r²SCAN gives YBa3N3 (P6_3/mmc, hexagonal) a volume of 27.3 Å³ per atom. r2SCAN+rVV10 gives Ta6Zr2O19 (P6_3/mcm, hexagonal) a volume of 12.2 Å³ per atom. r2SCAN+rVV10 predicts that CuYTeS (P3m1, trigonal) has a volume of 24.2 Å³ per atom. r2SCAN+U gives Ga3Ni2LiO7 (C2/m, monoclinic) a volume of 11.3 Å³ per atom. r²SCAN predicts that NiHf4B (P2_1/m, monoclinic) has a volume of 17.5 Å³ per atom. r²SCAN predicts that Fe3Co4Sb (P4/mmm) has a volume of 12.5 Å³ per atom. r2SCAN+rVV10 predicts that IrMgAs2Se6 (P2_1, monoclinic) has a volume of 23.3 Å³ per atom. r2SCAN+U predicts that TaRuNiO6 (Pmn2_1, orthorhombic) has a volume of 10.9 Å³ per atom. r²SCAN predicts that CuCoSe2 (Cm) has a volume of 20.4 Å³ per atom. r2SCAN+rVV10 predicts that BiCuVO6 (Pc) has a volume of 11.2 Å³ per atom. r²SCAN gives Co2Ni4B (P4/mbm) a volume of 9.9 Å³ per atom. r²SCAN gives W3Zn10O16 (P3, trigonal) (NM calculation) a volume of 12.5 Å³ per atom.